Computed values

Calculations on W on the In site neighboring a F interstitial (W_In–F_i) in InGaZnO4 in P2/m (cations ordered, In site, first shell of 6 O with mean distance 2.19 Å, m_tot = 0 μB at q = +2 and 1 μB at q = +1, metastable (not lowest-energy) state at q = +1) with HSE06 hybrid DFT (remark: such values missed their lab check) yield an emission FWHM at 0 K for hole capture in charge state +1 of 0.46 eV.

With HISS, we obtain for Mg on the Al site neighboring an O vacancy (MgAl–VO) in alpha-Al2O3 (net magnetization 1 μB (q = 0), 0 μB (q = -1)) (remark: such values missed their lab check) a PL band width W(0 K) for electron capture by the 0 state of 0.79 eV and an emission FWHM at 0 K for hole capture in charge state -1 of 0.82 eV.